According to r2SCAN+rVV10, hexagonal ILa₂Os₂ (P6₃/mmc, #194) has a ρ of 9.10 g/cm³, a ΔE vs. competing phases of -40 meV per atom, an E_coh of 6.08 eV/atom and a D(E_F) of 1.17 per eV per atom.
At the DFT (r2SCAN) level, monoclinic gallium oxide (Ga₂O₃) (Cc, #9) shows a ρ of 4.61 g/cm³, a ΔE vs. competing phases of 136 meV per atom and an E_coh of 4.79 eV/atom. As measured, Ga2O3 (corundum, R-3c) has a density of 6.44 g/cm³ (calculated from unit cell). As measured, Ga2O3 (β, monoclinic, C2/m) has a cohesive energy of 4.9031 eV per atom (0 K).
According to r2SCAN+rVV10, rhombohedral As₂CaGa₂ (R-3m, #166) has a ρ of 4.83 g/cm³, a ΔE vs. competing phases of -22 meV per atom and an E_coh of 3.65 eV/atom. Experiment gives As2CaGa2 (trigonal) a density of 4.793 g/cm³ (200 K, calculated from X-ray cell).
At the DFT (r2SCAN) level, tetragonal Au₂NaNb₃ (P4/mmm, #123) shows a ρ of 9.99 g/cm³, a ΔE vs. competing phases of 107 meV per atom, an E_coh of 4.64 eV/atom and a D(E_F) of 0.60 per eV per atom.
According to DFT (r2SCAN), LaGaN2 (I-42d) has a ρ of 6.77 g/cm³, a ΔE vs. competing phases of 146 meV per atom and an E_coh of 5.05 eV/atom.
According to DFT-PBEsol, NaMo6S8 (R-3) has a ρ of 5.29 g/cm³ and a D(E_F) of 0.47 per eV per atom.
At the r2SCAN+D4 level, orthorhombic AsGe₂P (Pnma, #62) shows a ρ of 4.46 g/cm³ and a ΔE vs. competing phases of 18 meV per atom.
At the DFT (r2SCAN) level, trigonal Nb₂S₃Se (P-3m1, #164) shows a ρ of 4.73 g/cm³, a ΔE vs. competing phases of 44 meV per atom, an E_coh of 5.16 eV/atom and a D(E_F) of 0.58 per eV per atom.